Computed values

According to RPBE, fcc Cu Σ5(210)[001] STGB (Ni on a host site at the boundary) (one Ni atom per 0.14 nm² of GB area, tension normal to the GB at 0 K, lateral lattice parameters fixed, 30-site bicrystal, minimum width 3.6 Å, GB spacing 12 Å) (remark: not checked against measurements; the boundary hardly binds this guest, so it's unlikely to reach this coverage; usually a few % past an instability) has an ideal tensile strength (the highest normal stress) of 14.4 GPa.

At the HISS level, Tc on Mg's site in MgO (space group Fm-3m) (net spin 2 μB at charge +3 and 3 μB at charge +2) (remark: this method missed its lab check) shows a transition level above valence band (+3/+2) of 0.40 eV and a transition level below conduction band (+3/+2) of 7.42 eV.

At the HSE06-D3(BJ)//r2SCAN+rVV10 with a CCSD(T) cluster correction level, the reaction O-Al(iBu)2* → O-AlH(iBu)* + Me2C=CH2 (β-hydride elimination; following O-H* + Al(iBu)3 → O-Al(iBu)2* + isobutane; the grafted Al is bonded to one O and one OH of the surface) on α-cristobalite SiO2(101) with a single-silanol surface concentration of 4.9 × 10¹⁴ cm⁻² (computational cell spanning 1.63 nm^2) (remark: not checked against measurements; a higher saddle may lie on the way; the path ends above the lowest product, and the step's own rise may be far lower) shows an overall barrier (largest rise from any state to a later one, desorption included) of 2.02 eV.

At the LAK on r2SCAN geometries level, an In atom (bonded to 6 O; 3.31 Å from the defect) at interstitial H (charge -1; as a hydroxyl; nearest metals Zn at 2.2 Å, In at 2.5 Å, Zn at 2.5 Å, Zn at 2.6 Å and Zn at 2.7 Å) in amorphous In-Zn oxide (In:Zn = 1:2) (remark: such values missed their lab check, which had only other elements; a learned potential made the glass; it may ionize in a larger cell; metals trap two of the electrons, and in HSE06 such forms are almost never as stable as charge +1; includes a lasting rearrangement of the glass) shows a quadrupole coupling C_Q of ¹¹⁵In of -97 MHz.

According to transition-state theory with Eckart tunneling on PW6B95-D3(BJ)//ωB97X-D3(BJ), the gas-phase protolysis Pt(CH3)2(cod) + CH3SH → Pt(CH3S)(CH3)(cod) + CH4 (cod: 1,5-cyclooctadiene) (remark: the same calculation in ωB97M-V missed its lab check on rates) has a log10 of the rate constant in cm³ molecule⁻¹ s⁻¹ (100 °C, high-pressure limit) of -29.2, a log10 of the rate constant in cm³ molecule⁻¹ s⁻¹ (200 °C, high-pressure limit) of -26.3, a log10 of the rate constant in cm³ molecule⁻¹ s⁻¹ (300 °C, high-pressure limit) of -24.4 and a log10 of the rate constant in cm³ molecule⁻¹ s⁻¹ (400 °C, high-pressure limit) of -23.0.

At the r²SCAN level, a Zn atom (bonded to 4 O; 3.83 Å from the defect) at an O vacancy (charge 0; the missing O was bonded to 2 Ga and 2 Zn; nearest metals Ga at 1.5 Å, Zn at 1.5 Å, Ga at 1.9 Å, Zn at 2.9 Å and Ga at 3.5 Å) in Ga-Zn-O in the amorphous phase (Ga:Zn at. ratio 1:2) (remark: not checked against measurements; a learned potential made the glass; with the core hole its sign may differ) shows an initial-state Zn 1s binding-energy shift (relative to its element's mean in the defect-free film) of 0.17 eV and an initial-state Zn 1s binding-energy shift (relative to the same atom without the defect) of 0.10 eV.

According to LAK on r2SCAN geometries, a Ga atom (bonded to 5 O; 3.65 Å from the defect) at an O vacancy with one H 2.5 Å away (charge -1; as H on metal; the missing O was bonded to 2 In and 2 Zn; the metals nearest to the vacant site are In at 1.7 Å, Zn at 1.8 Å, In at 2.1 Å, Zn at 2.3 Å and Ga at 3.4 Å) in low-density amorphous structure of InGaZnO4 at 5.24 grams per cubic centimetre (remark: such values missed their lab check; a learned potential made the glass; it may ionize in a larger cell; metals trap two of the electrons, and in HSE06 such forms are almost never as stable as charge +1) has a quadrupole coupling C_Q of ⁷¹Ga of 20.5 MHz.

At the r2SCAN+rVV10 level, a 2-atom Zn cluster on Al(111) (unreacted with the surface) (remark: this method missed its lab check) shows an energy of the heaped or upright form less the flat-lying form of 0.74 eV.

At the r²SCAN level, an O atom (bonded to 3 Ga and 1 Zn; to 3 Ga without the defect; 2.62 Å from the defect) at interstitial H (charge -1; as H on metal; nearest metals Ga at 1.6 Å, Zn at 2.7 Å, Ga at 3.1 Å, Ga at 3.2 Å and Zn at 3.3 Å) in amorphous indium gallium zinc oxide with an atomic ratio of In:Ga:Zn = 1:4:1 (remark: such values missed their lab check; a learned potential made the glass; usually not the lowest form at this charge) shows a quadrupole coupling C_Q of ¹⁷O of -3.18 MHz and a field-gradient asymmetry η of 0.80.

At the DD-r2SCAN level, the Y–F complex (Y_Ge–F_O) in α-quartz GeO2 (most stable configuration of each charge state) (remark: the supercell may bias an open shell's anisotropy; not checked against measurements) shows a lowest principal value of the elastic dipole (positive if it expands the crystal) (charge +1, Fermi level at the valence band top) of -2.9 eV, a middle principal value of the elastic dipole (positive if it expands the crystal) (charge +1, Fermi level at the valence band top) of 2.9 eV and a highest principal value of the elastic dipole (positive if it expands the crystal) (charge +1, Fermi level at the valence band top) of 7.8 eV.

According to HSE06, a vacancy of In beside an adatom of H in free-standing monolayer InSe (remark: a lower state was found; such values missed their lab check) has a transition level above valence band (+2/0) of 0.20 eV, a transition level below conduction band (+2/0) of 2.07 eV and a transition level relative to the vacuum level (+2/0) of -6.24 eV.

At the r2SCAN+rVV10 level, sphalerite-type Al0.67Sc0.33N with 8.33% Si occupancy of the cation sites and 8.33% C occupancy of the anion sites (stress-free, Al28Sc16Si4C4N44 SQS supercell, one configuration) shows a mean Bader charge of Al of 2.47 e, a mean Bader charge of Sc of 1.86 e, a mean Bader charge of Si of 3.00 e, a mean Bader charge of N of -2.27 e and a mean Bader charge of C of -2.86 e.